DFT results

Si<sub>0.5</sub>Ge<sub>0.5</sub>(100) (2×1), H-capped on every dimer atom, with 0.8 nm⁻² of extra O added, recoil ejection of SiH from the surface, kick along the outward normal to the group SiH as a whole, which has 1 Si-Si, 1 Si-Ge and 1 Si-O bonds to the surface and whose Si lies 1.38 Å below the highest atom, 1.22 nm² cell at 0 K, one trajectory after a recoil of 11.85 eV by r2SCAN molecular dynamics -> normal component of the SiH kinetic energy after 6.12 fs 10.48 eV, normal component of the SiH kinetic energy after 12.2 fs 7.74 eV, normal component of the SiH kinetic energy after 20.71 fs 4.84 eV, normal component of the SiH kinetic energy after 29.8 fs 3.19 eV, normal component of the SiH kinetic energy after 42.01 fs 2.04 eV, normal component of the SiH kinetic energy after 57.04 fs 1.46 eV